DFT results

calcium zirconium oxide (P3m1), (0001) plane strained biaxially by +2%, remaining dimensions unchanged / LDA (VWN) / calculated lowest direct bandgap 3.602 eV
ordered Sn0.5Si0.5C (P3m1), (0001) plane strained biaxially by +2.4%, remaining dimensions unchanged / RPBE / calculated lowest direct bandgap 1.609 eV
CuAu-ordered GaAlAs2 (P-4m2) / LDA / calculated lowest direct bandgap 1.050 eV
scheelite-type hafnium orthosilicate / GGA-PBEsol / calculated lowest direct bandgap 4.967 eV
Sc2InN3 (P-3m1) / GGA-PBE / calculated lowest direct bandgap 2.108 eV
Pb2CaMoO6 (Fm-3m), at the lattice parameters of Ba2CaMoO6 / HSE06@PBE / calculated lowest direct bandgap 3.458 eV
SrLaAlO4 (I4mm) / LDA+U / calculated lowest direct bandgap 3.151 eV
ordered Ge0.25Si0.75O2 (C2), under biaxial strain of +2% in the (001) plane / LAK / calculated lowest direct bandgap 5.422 eV